First-principles data

[rev-vdW-DF2] loss of one N atom from adsorbed N2O to the Rh(111) surface, leaving NO* and N*, at a CH2CHCH2 precoverage of 3.0 per nm², lateral cell area: 1.01 nm²: N-N distance in the transition state (breaking bond) = 1.68 Å, magnitude of the transition state's imaginary frequency (rigid slab) = 313 cm-1, net Bader charge on the adsorbate in the transition state = -1.04 e, zero-point correction to the forward barrier = -0.04 eV
[rev-vdW-DF2] reaction (CH3)2NNH2* → N(CH3)2* + NH2* on Mo(110) precovered with 1.1 PhMe per nm², lateral cell area: 1.75 nm²: N-N distance in the transition state (breaking bond) = 1.81 Å, magnitude of the transition state's imaginary frequency (rigid slab) = 527 cm-1, net Bader charge on the adsorbate in the transition state = -0.26 e, zero-point correction to the forward barrier = -0.10 eV